Computed values

Task: estimate the r²SCAN+rVV10 result for the ligand transfer F* + BCl3 → Cl* + BFCl2, which hands Cl to a top Hf atom (originally bonded to 5 F and 3 O) on F-covered monoclinic HfO2(-111), 18.3 F atoms/nm² (surface unit cell of 1.31 nm²) (remark: the starting site has a lower form; the surface is metastable, as it has a lower form).
Answer: Bader charge of the reacting F atom at the transition state -0.85 e, Bader charge of the reacting B atom at the transition state 2.20 e and Bader charge of the reacting Cl atom at the transition state -0.56 e

Q: What does HSE06 on r²SCAN geometries give for SnO2 (P42/mnm) doped on the Sn site at an atomic ratio Sb/(Sb + Sn) = 3.12% (8.6×10²⁰ cm⁻³) (neutral dopants arranged periodically, fixed undoped r2SCAN cell, without spin-orbit interaction) (remark: this method missed its lab check)?
A: The optical effective mass along c (undoped host with as many electrons in rigid bands) is 0.316 m_e and the optical effective mass perpendicular to c (undoped host with as many electrons in rigid bands) is 0.389 m_e.